Computed values

Within DFT-HSE06, Mo-site Zr in free-standing 2H-MoSe2 single layer (remark: a lower bound, as the guest's own compounds aren't counted; not checked against measurements) is found to have a formation enthalpy of the neutral defect, ΔHf(q = 0), Mo-rich, Zr chemical potential set by hcp Zr of -0.61 eV and a formation enthalpy of the neutral defect, ΔHf(q = 0), Se-rich, Zr chemical potential set by hcp Zr of -2.92 eV.
a vacancy of S in free-standing monolayer 2H-MoS2 was studied in r2SCAN+rVV10 (remark: not checked against measurements), where its E_f (q = 0) vs. α-S equals 2.96 eV, its formation energy at q = 0 under molybdenum-rich conditions equals 1.57 eV and its formation energy at q = 0 under sulfur-rich conditions equals 2.96 eV.
substitutional V at the W site in freestanding monolayer 2H-WSe2 under 4% biaxial tensile strain was studied in rev-vdW-DF2 (remark: not checked against measurements), where its formation energy of the neutral defect, referenced to bcc V and bcc W equals -0.31 eV.
Within r2SCAN+rVV10, O2 occupying one selenium site in suspended monolayer GaSe (remark: not checked against measurements) is found to have an E_form (neutral, O2(g) and Se(s) reservoirs) of -3.98 eV.
an adatom of P on free-standing monolayer 2H-WS2 was studied in r2SCAN+rVV10 (remark: the same atoms are lower as another defect; not checked against measurements), where its formation energy when neutral (from black P) equals 2.98 eV.
an interstitial N atom located within the sheet of suspended monolayer WSi2N4 was studied in DFT-HSE06 (remark: the same atoms are lower as another defect; not checked against measurements), where its E_f(q = 0), N2 gas reference equals 6.38 eV.
S-site H in free-standing 1T-SnS2 single layer was studied in r2SCAN+rVV10 (remark: a lower bound, as the guest's own compounds aren't counted; not checked against measurements), where its neutral defect formation energy (Sn-rich, H from H2 gas) equals 1.54 eV and its neutral defect formation energy (S-rich, H from H2 gas) equals 2.23 eV.
free-standing GaS monolayer with Sn at the Ga site was studied in rev-vdW-DF2 (remark: a lower bound, as the guest's own compounds aren't counted; not checked against measurements), where its E^f[D^0] at the Ga-rich limit, with α-Sn as the Sn reservoir equals 1.82 eV and its E^f[D^0] at the S-rich limit, with α-Sn as the Sn reservoir equals 0.54 eV.
OH_Se in free-standing monolayer 1T-SnSe2 was studied in rev-vdW-DF2 (remark: depends on the cell's size; a lower bound, as the guest's own compounds aren't counted; not checked against measurements), where its E_f (q = 0), Sn-rich, μ_O from O2 gas and μ_H from H2 gas equals -2.59 eV and its E_f (q = 0), Se-rich, μ_O from O2 gas and μ_H from H2 gas equals -2.18 eV.
Within r2SCAN+rVV10, substitutional Bi on the N site (Bi_N) in freestanding monolayer h-BN (remark: depends on the cell's size; not checked against measurements) is found to have a formation energy when neutral (from solid Bi and N2 gas) of 7.14 eV.
Within r2SCAN+rVV10, Ti adsorbed on free-standing single-layer 2H-MoTe2 (remark: the same atoms are lower as another defect; not checked against measurements) is found to have a ΔHf for q = 0 with hcp Ti as the reservoir of 3.03 eV.
Within DFT-HSE06, free-standing InSe monolayer with As at the In site (remark: not checked against measurements) is found to have an E_f^0 referenced to solid arsenic and solid indium of 2.26 eV.
Cl on S's site in free-standing monolayer 1T-ZrS2 was studied in r2SCAN+rVV10 (remark: depends on the cell's size; not checked against measurements), where its E_f (q = 0) relative to Cl2 gas and α-S equals -0.52 eV.
W-site Zr in free-standing 2H-WTe2 single layer was studied in DFT-HSE06 (remark: not checked against measurements), where its neutral-state formation energy with hcp zirconium and body-centred cubic tungsten as the reference phases equals -1.61 eV.
Ti on Zr's site in free-standing monolayer 1T-ZrSe2 was studied in r2SCAN+rVV10 (remark: not checked against measurements), where its formation energy when neutral (from hcp Ti and hcp Zr) equals 0.99 eV.